Relaxed structures from a DFT study of a Si vacancy near the interface of pseudomorphic Si0.5Ge0.5 on Si(001)

They can include metastable forms and reference structures, such as a clean host or a free molecule. Learned potentials proposed many of the starting structures, and made any amorphous part.

A periodic cell (Ge60Si179, charge -1, net moment 1 μB), relaxed in HSE06:
239
Lattice="12.174 0 0 0 12.174 0 0 0 33.1968" pbc="T T T"
Ge 7.911 0.591 0.684
Si 11.595 1.812 0.666
Si 3.049 3.015 0.725
Si 6.676 4.262 0.663
Ge 10.347 5.466 0.66
Ge 1.837 6.664 0.709
Si 5.467 7.962 0.68
Ge 9.117 9.157 0.695
Ge 0.63 10.304 0.694
Si 4.272 11.567 0.72
Ge 6.079 6.109 2.049
Ge 0.027 0.018 2.107
Si 3.657 1.204 2.107
Ge 7.252 2.451 2.104
Ge 11.001 3.624 2.094
Si 2.418 4.811 2.107
Ge 9.791 7.315 2.127
Si 1.232 8.492 2.121
Si 4.897 9.761 2.092
Si 8.481 10.958 2.123
Si 1.866 0.618 3.511
Si 5.445 1.792 3.516
Ge 9.129 3.046 3.521
Si 0.63 4.26 3.518
Ge 4.232 5.477 3.498
Ge 7.901 6.736 3.529
Si 11.64 7.882 3.519
Ge 3.059 9.154 3.508
Si 6.682 10.366 3.51
Ge 10.317 11.559 3.509
Si 6.08 0.002 4.901
Ge 1.226 2.432 4.944
Ge 4.865 3.622 4.945
Si 0.029 6.069 4.888
Si 3.65 7.31 4.902
Si 7.289 8.573 4.902
Ge 10.997 9.706 4.91
Si 2.467 11.013 4.905
Ge 9.723 1.218 4.996
Ge 8.5 4.879 4.969
Si 7.844 0.628 6.333
Ge 1.846 6.671 6.317
Ge 5.475 7.913 6.295
Ge 9.124 9.107 6.335
Ge 0.646 10.435 6.342
Si 4.264 11.611 6.278
Si 11.577 1.827 6.38
Si 3.037 3.066 6.369
Si 6.687 4.227 6.359
Ge 10.399 5.489 6.353
Si 7.259 2.425 7.726
Si 10.995 3.637 7.733
Ge 1.204 8.538 7.745
Ge 4.849 9.794 7.702
Ge 8.556 11.013 7.74
Si 0.008 0.058 7.797
Ge 3.657 1.229 7.753
Si 2.466 4.86 7.754
Ge 6.085 6.06 7.761
Si 9.724 7.292 7.767
Ge 9.13 3.026 9.085
Si 7.926 6.706 9.132
Si 1.817 0.645 9.175
Si 5.48 1.886 9.16
Ge 0.632 4.257 9.169
Si 4.245 5.455 9.16
Ge 11.527 7.925 9.195
Ge 3.035 9.172 9.191
Ge 6.695 10.392 9.155
Si 10.386 11.585 9.167
Ge 8.518 4.879 10.526
Si 2.401 11.024 10.546
Ge 6.109 0.086 10.591
Ge 9.753 1.224 10.595
Si 1.268 2.44 10.595
Si 4.825 3.658 10.556
Si 0.04 6.097 10.576
Ge 3.658 7.277 10.59
Ge 7.314 8.518 10.563
Si 10.917 9.783 10.568
Si 7.934 0.644 12.032
Ge 11.619 1.877 12.033
Si 3.043 3.078 11.991
Ge 6.667 4.235 11.966
Ge 10.373 5.509 11.957
Si 1.821 6.664 11.986
Si 5.495 7.898 11.971
Si 9.117 9.213 11.96
Ge 0.586 10.402 11.954
Ge 4.212 11.629 11.967
Ge 4.883 9.738 13.343
Si 12.161 0.019 13.415
Si 3.643 1.282 13.378
Si 7.336 2.448 13.403
Si 2.423 4.882 13.403
Ge 6.059 6.097 13.421
Ge 9.677 7.363 13.35
Ge 1.196 8.511 13.354
Si 8.557 10.999 13.372
Ge 11.008 3.752 13.503
Ge 1.824 0.664 14.787
Ge 5.474 1.863 14.807
Si 9.114 3.091 14.795
Si 4.209 5.487 14.812
Si 7.912 6.671 14.793
Ge 11.516 7.926 14.806
Ge 3.056 9.078 14.806
Ge 6.726 10.386 14.782
Si 10.356 11.576 14.772
Si 0.668 4.455 14.914
Si 6.071 0.015 16.207
Ge 9.733 1.235 16.169
Ge 1.232 2.548 16.232
Si 4.85 3.714 16.206
Si 8.55 4.888 16.18
Si 3.584 7.245 16.225
Ge 7.298 8.488 16.197
Si 10.944 9.783 16.17
Ge 2.417 10.948 16.216
Ge 0.231 6.361 16.448
Si 6.708 4.291 17.538
Si 10.401 5.469 17.534
Si 7.893 0.598 17.565
Si 11.588 1.778 17.584
Si 3.032 3.266 17.638
Si 5.411 7.885 17.559
Si 9.163 9.116 17.564
Si 0.628 10.112 17.575
Si 4.259 11.611 17.582
Si 1.283 7.944 18.648
Si 3.634 1.315 18.907
Si 7.303 2.446 18.901
Si 10.984 3.635 18.92
Si 2.378 5.228 18.941
Si 6.067 6.08 18.934
Si 9.738 7.256 18.912
Si 4.836 9.729 18.909
Si 8.515 10.932 18.911
Si 0.034 12.048 18.884
Si 2.972 8.964 20.136
Si 1.833 0.568 20.244
Si 11.627 7.8 20.198
Si 5.485 1.821 20.271
Si 9.144 3.027 20.261
Si 0.655 4.26 20.257
Si 4.263 5.442 20.311
Si 7.908 6.677 20.269
Si 6.685 10.311 20.262
Si 10.363 11.525 20.253
Si 2.425 10.851 21.529
Si 9.748 1.185 21.611
Si 1.222 2.401 21.603
Si 8.524 4.846 21.627
Si 12.165 6.031 21.647
Si 3.678 7.284 21.635
Si 7.31 8.498 21.63
Si 11.005 9.668 21.558
Si 6.087 12.145 21.609
Si 4.884 3.622 21.651
Si 9.169 9.088 22.948
Si 0.621 10.309 22.948
Si 4.243 11.499 22.927
Si 7.92 0.575 22.969
Si 11.572 1.801 22.971
Si 3.041 3.003 22.977
Si 6.709 4.232 22.998
Si 10.342 5.445 23.001
Si 1.836 6.665 22.977
Si 5.49 7.897 22.997
Si 3.648 1.16 24.308
Si 7.319 2.398 24.342
Si 10.959 3.616 24.347
Si 2.439 4.837 24.337
Si 6.095 6.062 24.349
Si 9.743 7.279 24.346
Si 1.224 8.494 24.331
Si 4.877 9.721 24.339
Si 8.546 10.919 24.317
Si 0.008 12.138 24.318
Si 1.829 0.578 25.686
Si 5.477 1.783 25.677
Si 9.138 3.008 25.709
Si 0.613 4.238 25.7
Si 4.264 5.447 25.698
Si 7.919 6.673 25.708
Si 11.573 7.893 25.7
Si 3.048 9.107 25.693
Si 6.713 10.323 25.686
Si 10.359 11.537 25.69
Si 4.876 3.614 27.047
Si 6.099 12.147 27.05
Si 9.752 1.185 27.065
Si 1.226 2.409 27.052
Si 8.529 4.841 27.063
Si 0.005 6.066 27.062
Si 3.653 7.279 27.053
Si 7.307 8.501 27.061
Si 10.961 9.718 27.062
Si 2.44 10.934 27.053
Si 7.916 0.586 28.419
Si 11.579 1.804 28.421
Si 3.051 3.022 28.415
Si 6.698 4.229 28.417
Si 10.353 5.457 28.424
Si 1.831 6.681 28.422
Si 5.477 7.888 28.413
Si 9.131 9.114 28.423
Si 0.617 10.334 28.417
Si 4.268 11.544 28.41
Si 3.66 1.197 29.776
Si 7.307 2.409 29.787
Si 10.969 3.631 29.783
Si 2.447 4.854 29.778
Si 6.084 6.06 29.774
Si 9.735 7.285 29.781
Si 1.223 8.514 29.78
Si 4.872 9.716 29.768
Si 8.524 10.943 29.787
Si 0.02 12.159 29.785
Si 9.137 3.023 31.14
Si 0.627 4.239 31.14
Si 7.901 6.68 31.14
Si 11.564 7.905 31.13
Si 3.053 9.12 31.142
Si 6.687 10.334 31.136
Si 10.361 11.56 31.134
Si 1.846 0.591 31.155
Si 5.471 1.814 31.15
Si 4.265 5.465 31.153
Si 9.773 1.21 32.505
Si 1.245 2.423 32.519
Si 4.851 3.636 32.524
Si 8.49 4.842 32.489
Si 0.012 6.079 32.471
Si 3.674 7.307 32.507
Si 7.281 8.51 32.497
Si 10.96 9.735 32.484
Si 2.48 10.946 32.517
Si 6.06 12.152 32.501

A periodic cell (Ge60Si179, charge -3, net moment 1 μB), relaxed in HSE06:
239
Lattice="12.174 0 0 0 12.174 0 0 0 33.1968" pbc="T T T"
Ge 7.912 0.593 0.684
Si 11.595 1.815 0.666
Si 3.048 3.017 0.725
Si 6.675 4.262 0.662
Ge 10.347 5.468 0.66
Ge 1.835 6.666 0.711
Si 5.466 7.965 0.681
Ge 9.117 9.16 0.695
Ge 0.631 10.308 0.695
Si 4.271 11.571 0.722
Ge 6.074 6.11 2.05
Ge 0.024 0.021 2.112
Si 3.651 1.206 2.112
Ge 7.247 2.452 2.107
Ge 10.997 3.626 2.098
Si 2.413 4.811 2.11
Ge 9.788 7.318 2.131
Si 1.229 8.496 2.127
Si 4.894 9.764 2.096
Si 8.477 10.961 2.128
Si 1.859 0.627 3.52
Si 5.438 1.797 3.521
Ge 9.121 3.052 3.527
Si 0.623 4.267 3.524
Ge 4.224 5.483 3.502
Ge 7.895 6.742 3.533
Si 11.636 7.89 3.526
Ge 3.054 9.164 3.515
Si 6.677 10.374 3.515
Ge 10.312 11.567 3.516
Si 6.072 0.009 4.909
Si 0.02 6.075 4.894
Si 3.641 7.317 4.907
Si 7.281 8.581 4.907
Ge 10.99 9.713 4.92
Si 2.46 11.022 4.915
Ge 9.713 1.224 5.007
Ge 1.211 2.441 4.956
Ge 4.853 3.627 4.951
Ge 8.49 4.886 4.977
Si 7.832 0.636 6.346
Ge 1.836 6.682 6.325
Ge 5.465 7.924 6.302
Ge 9.114 9.114 6.344
Si 4.255 11.623 6.291
Si 11.56 1.841 6.399
Si 3.024 3.077 6.379
Si 6.674 4.237 6.368
Ge 10.388 5.5 6.364
Ge 0.638 10.449 6.355
Si 7.243 2.437 7.737
Ge 4.838 9.803 7.714
Si 12.172 0.073 7.815
Ge 3.643 1.242 7.768
Si 10.973 3.652 7.755
Si 2.452 4.872 7.765
Ge 6.07 6.071 7.771
Si 9.71 7.301 7.781
Ge 1.192 8.548 7.758
Ge 8.543 11.018 7.752
Ge 9.099 3.05 9.111
Si 7.91 6.717 9.145
Si 1.806 0.664 9.198
Si 5.465 1.906 9.175
Ge 0.617 4.272 9.184
Si 4.229 5.473 9.174
Ge 11.514 7.936 9.21
Ge 3.023 9.184 9.206
Ge 6.682 10.398 9.172
Si 10.373 11.594 9.179
Ge 6.093 0.1 10.597
Ge 9.733 1.236 10.6
Si 1.257 2.465 10.62
Si 4.807 3.682 10.576
Ge 8.475 4.901 10.566
Si 0.024 6.109 10.595
Ge 3.64 7.29 10.612
Ge 7.297 8.522 10.584
Si 10.906 9.794 10.584
Si 2.387 11.036 10.564
Si 7.914 0.661 12.038
Ge 11.598 1.883 12.037
Si 3.03 3.122 12.022
Ge 6.61 4.284 12.028
Ge 10.353 5.518 11.97
Si 1.802 6.679 12.013
Si 5.477 7.912 11.997
Si 9.106 9.22 11.974
Ge 0.578 10.4 11.977
Ge 4.2 11.649 11.98
Si 12.153 0.03 13.42
Si 3.632 1.312 13.381
Si 7.306 2.462 13.412
Ge 9.667 7.37 13.37
Ge 1.197 8.52 13.398
Ge 4.875 9.761 13.355
Si 8.55 11.017 13.374
Ge 10.977 3.746 13.505
Si 2.401 4.92 13.457
Ge 5.959 6.139 13.52
Ge 1.817 0.692 14.783
Ge 5.449 1.897 14.823
Si 9.086 3.088 14.8
Si 7.889 6.684 14.803
Ge 11.506 7.923 14.837
Ge 3.076 9.108 14.832
Ge 6.727 10.407 14.787
Si 10.352 11.575 14.773
Si 0.62 4.448 14.919
Si 4.084 5.608 14.974
Si 6.064 0.037 16.213
Ge 9.727 1.233 16.169
Ge 1.209 2.55 16.234
Si 4.803 3.749 16.226
Si 8.497 4.878 16.18
Ge 7.323 8.511 16.207
Si 10.972 9.8 16.182
Ge 2.412 10.992 16.203
Ge 0.14 6.29 16.469
Si 3.424 7.407 16.472
Si 6.672 4.292 17.548
Si 10.334 5.431 17.535
Si 7.893 0.596 17.569
Si 11.584 1.754 17.59
Si 5.444 7.929 17.558
Si 9.193 9.115 17.566
Si 0.685 10.054 17.564
Si 4.263 11.61 17.585
Si 3.009 3.243 17.651
Si 1.555 7.681 18.332
Si 3.632 1.301 18.912
Si 7.297 2.443 18.903
Si 10.969 3.611 18.921
Si 6.066 6.101 18.93
Si 9.771 7.249 18.916
Si 4.881 9.749 18.93
Si 8.542 10.931 18.91
Si 0.059 12.005 18.853
Si 2.342 5.183 18.952
Si 11.777 7.755 20.048
Si 2.99 8.916 20.06
Si 1.837 0.532 20.236
Si 10.4 11.497 20.242
Si 5.485 1.812 20.272
Si 9.141 3.006 20.266
Si 0.642 4.218 20.272
Si 4.256 5.442 20.297
Si 7.925 6.675 20.26
Si 6.722 10.321 20.27
Si 11.063 9.593 21.48
Si 2.442 10.795 21.484
Si 9.763 1.157 21.602
Si 1.226 2.363 21.598
Si 4.888 3.622 21.638
Si 8.533 4.84 21.621
Si 0 6.035 21.612
Si 3.694 7.288 21.618
Si 7.329 8.49 21.626
Si 6.102 12.143 21.613
Si 9.216 9.07 22.909
Si 0.635 10.279 22.91
Si 4.246 11.474 22.903
Si 7.936 0.563 22.968
Si 11.579 1.779 22.97
Si 3.048 2.989 22.964
Si 6.717 4.223 22.988
Si 10.362 5.44 22.982
Si 1.847 6.653 22.951
Si 5.505 7.882 22.988
Si 3.657 1.14 24.289
Si 7.332 2.389 24.334
Si 10.971 3.608 24.332
Si 2.448 4.828 24.32
Si 6.108 6.052 24.343
Si 9.758 7.268 24.331
Si 1.236 8.478 24.312
Si 4.89 9.707 24.327
Si 8.572 10.893 24.294
Si 0.021 12.107 24.296
Si 1.837 0.562 25.669
Si 5.486 1.768 25.663
Si 9.151 3.002 25.701
Si 0.624 4.228 25.688
Si 4.272 5.435 25.687
Si 7.934 6.664 25.698
Si 11.587 7.882 25.688
Si 3.058 9.095 25.68
Si 6.732 10.309 25.669
Si 10.373 11.522 25.678
Si 1.235 2.396 27.038
Si 4.884 3.601 27.035
Si 3.662 7.268 27.043
Si 2.45 10.922 27.042
Si 6.113 12.133 27.036
Si 9.763 1.173 27.051
Si 8.54 4.834 27.056
Si 0.015 6.056 27.053
Si 7.318 8.49 27.052
Si 10.973 9.705 27.054
Si 7.927 0.579 28.409
Si 11.587 1.797 28.41
Si 3.058 3.012 28.405
Si 6.705 4.222 28.408
Si 10.363 5.451 28.418
Si 1.839 6.674 28.415
Si 5.485 7.88 28.405
Si 9.14 9.107 28.416
Si 0.626 10.327 28.41
Si 4.279 11.536 28.399
Si 3.667 1.189 29.769
Si 7.313 2.401 29.779
Si 10.975 3.624 29.777
Si 2.452 4.845 29.772
Si 6.089 6.052 29.769
Si 9.741 7.278 29.777
Si 1.23 8.507 29.776
Si 4.878 9.709 29.763
Si 8.531 10.936 29.78
Si 0.027 12.154 29.779
Si 5.477 1.81 31.145
Si 9.142 3.02 31.136
Si 0.631 4.236 31.137
Si 7.904 6.677 31.137
Si 11.569 7.903 31.127
Si 3.059 9.118 31.14
Si 6.691 10.332 31.132
Si 10.366 11.559 31.13
Si 1.851 0.589 31.151
Si 4.268 5.461 31.151
Si 9.776 1.208 32.503
Si 1.246 2.42 32.517
Si 4.853 3.631 32.522
Si 8.491 4.839 32.487
Si 0.013 6.076 32.469
Si 3.676 7.304 32.506
Si 7.282 8.508 32.495
Si 10.962 9.733 32.481
Si 2.483 10.945 32.515
Si 6.061 12.149 32.499
